| Crystal | Space group | Theory | Remark | Energy of mixing from Ni2CuAl5 and Ni2AuAl5 in the P2 structure [meV/atom] |
|---|---|---|---|---|
| Ni4CuAuAl10 | C2 | OFR2 | doubtful: it includes the strain energy of another functional's geometry | -1.230 |